crystal; case; theory; remark; result
perovskite phase of NaTaO3; (110) film at -2% biaxial strain, space group Pnma; r2SCAN+rVV10; not checked against measurements; "O-projected weight of the valence band edge 0.98; Ta character of the CBM 0.95; O character of the CBM 0.05"
anatase TiO2/ZrO2 (100) superlattice; 2 and 2 cation planes in turn, stress-free, space group P2/c; r2SCAN+rVV10; not checked against measurements; "O-projected weight of the valence band edge 0.98; Ti character of the CBM 0.82; Zr character of the CBM 0.12; O character of the CBM 0.05"
a (110) superlattice of rock-salt MgO and ZnO; 2 and 1 cation planes in turn, stress-free, space group Immm; r2SCAN+rVV10; not checked against measurements; "O-projected weight of the valence band edge 0.70; Zn-projected weight of the valence band edge 0.29; O character of the CBM 0.44; Zn character of the CBM 0.39; Mg character of the CBM 0.17"
(Ca, Zr) co-substituted perovskite BaTiO3 (6 Ca on Ba sites and 6 Zr on Ti sites per 8 formula units); one quasi-random cell, stress-free, space group Cc; r2SCAN+rVV10; not checked against measurements; "O-projected weight of the valence band edge 0.97; Ti character of the CBM 0.64; Zr character of the CBM 0.24; O character of the CBM 0.07"
rock-salt MgO with 1 B for Mg and 1 Li for Mg in 16 formula units; lowest arrangement found, stress-free, space group Cm; r2SCAN+rVV10; not checked against measurements; "O-projected weight of the valence band edge 0.97; O character of the CBM 0.49; Mg character of the CBM 0.41; B character of the CBM 0.09"
perovskite BaZrO3 with 1 Ga_Zr and 1 Ta_Zr substitutions in 8 formula units; lowest arrangement found, stress-free, space group P4/m; r2SCAN+rVV10; "not checked against measurements; its symmetry isn't settled"; "O-projected weight of the valence band edge 0.99; Zr character of the CBM 0.54; Ta character of the CBM 0.37; O character of the CBM 0.06"
(La, Ga) co-substituted perovskite BaTiO3 (1 La on Ba sites and 1 Ga on Ti sites per 8 formula units); one quasi-random cell, stress-free, space group R3m; r2SCAN+rVV10; not checked against measurements; "O-projected weight of the valence band edge 0.99; Ti character of the CBM 0.90; O character of the CBM 0.08"
NaCl-type MgO with 1 Zn substituted for Mg per 16 formula units; stress-free, space group Im-3m; r2SCAN+rVV10; not checked against measurements; "O-projected weight of the valence band edge 0.82; Zn-projected weight of the valence band edge 0.16; O character of the CBM 0.48; Mg character of the CBM 0.35; Zn character of the CBM 0.16"